Simulation summary

DFT (PBEsol) gives Ta₂Nb₇ (010) in No. 12 (thickness t = 9.3 Å) a computed bandgap energy of 0.00 eV.